Task: estimate the r2SCAN result for the Mg_In[0] defect in In2Mg3Pt3 in P63/mcm (32-atom supercell).
Answer: electronic density of states near the Fermi level (within about 0.4 eV) 0.345 states/eV per atom

Task: estimate the vdW-DF-cx result for ordered CuSe0.5Te0.5 in I-42d (remark: doubtful: it includes the strain energy of another functional's geometry).
Answer: E_form 0.00 eV/atom